First-principles data

a shorted capacitor of monoclinic (P21/c) ZrO2 (001) between RuAl(110) electrodes (8 cation planes thick, clamped to the polar phase's lattice, twofold axis a along the polar phase's long axis, CsCl-type RuAl strained to fit the film, abrupt single-domain model) was studied in LDA on r2SCAN+rVV10 geometries (remark: not checked against measurements), where its relative energy (same capacitor with a polar film = 0) equals -33 meV per formula unit and its part of the energy relative to the polar capacitor that comes from the two interfaces and the field equals 0.04 J m⁻².
a short-circuited capacitor of monoclinic P21/c Hf0.5Zr0.5O2 (001) between O-terminated RuO2(100) electrodes (8 cation planes thick, ordered alloy, clamped to the polar phase's lattice, twofold axis a along the polar phase's long axis, rutile RuO2 strained to fit the film, abrupt single-domain model) was studied in r2SCAN+rVV10 (remark: not checked against measurements; an energy is sensitive to spin; the reference film became distorted at an interface), where its relative energy (same capacitor with a polar film = 0) equals 10 meV per formula unit and its part of the energy relative to the polar capacitor that comes from the two interfaces and the field equals 0.43 J m⁻².